Computed values

When CdZn₃Se₄ (space group P4̄m2, tetragonal) is calculated with r²SCAN+rVV10 shifted to the HSE06 gap, the no(589 nm) is 2.75 and the c-axis refractive index at 589 nm is 2.72.

We ran r²SCAN shifted to the HSE06 gap on NaCaCuF₆ (space group P3̄1c, trigonal) and found that its no(589 nm) is 1.57 and its c-axis refractive index at 589 nm is 1.53.